Computed values

At the r2SCAN level, the (11-20) surface plane of ordered Ga0.5Al0.5N [P3m1] (6.3 Å thick film) shows a valence band maximum below the vacuum level of 6.02 eV. According to r2SCAN, the (010) surface of Ga3Sb2P [Imm2] (12.5 Å film) has a valence band maximum below the vacuum level of 4.73 eV. According to HSE06@PBE, the (10-10) surface plane of ordered Cs0.5Rb0.5Cl [P-3m1] (8.0 Å thick film) has a valence band maximum below the vacuum level of 7.27 eV. According to HSE06@PBE, a freestanding sheet of ordered W0.5Mo0.5S2 [Cm] (2L) (remark: doubtful) has a valence band maximum below the vacuum level of 5.56 eV. According to PBE+U, the (010) surface plane of ordered Zr0.5Ti0.5O2 [P2_1/m] (3.8 Å thick film) has a valence band maximum below the vacuum level of 7.39 eV. At the HSE06 level, the (11-20) surface plane of Hf2CoCuGe2 [R3m] (8.2 Å thick film) (remark: doubtful: the step to a band edge, which was taken from another method's bands, may not hold here) shows a valence band maximum below the vacuum level of 4.20 eV. According to PBE, the (11-20) surface plane of TlInS2-II [R-3m] (7.7 Å thick film) has a valence band maximum below the vacuum level of 5.48 eV. At the LDA level, a (10-11) slab of BaCd2Sb2 (roughly 7 angstroms thick, using the ordered phase's crystallographic axes, outermost barium atoms replaced by strontium) shows a valence band maximum below the vacuum level of 4.34 eV. At the r2SCAN level, a freestanding sheet of ordered GeSe0.5S0.5 shows a valence band maximum below the vacuum level of 4.30 eV. According to PBE, a freestanding sheet of SnSb2Te4 [R-3m] (2L) has a valence band maximum below the vacuum level of 4.67 eV. At the PBE+D3(BJ) level, a freestanding sheet of MoSeTe [P6_3mc] (2L) (remark: doubtful) shows a valence band maximum below the vacuum level of 5.44 eV. According to LDA, the (110) surface plane of CsKSiF6 [F-43m] (6.1 Å thick film) has a valence band maximum below the vacuum level of 7.94 eV. According to r2SCAN, a sheet of InGaSe2 [Cm] (1 layer) (remark: doubtful) has a valence band maximum below the vacuum level of 6.12 eV. According to r2SCAN, the (010) surface plane of Nb2Se3 [P2_1/m] (3.4 Å thick film) has a valence band maximum below the vacuum level of 4.82 eV. According to PBE+D3(BJ), a freestanding sheet of ordered Sn0.75Ge0.25Se2 [P2/m] (1L) has a valence band maximum below the vacuum level of 5.81 eV. At the LDA level, a freestanding sheet of BiAsN2F2 [C2/c] (2L) shows a valence band maximum below the vacuum level of 6.35 eV.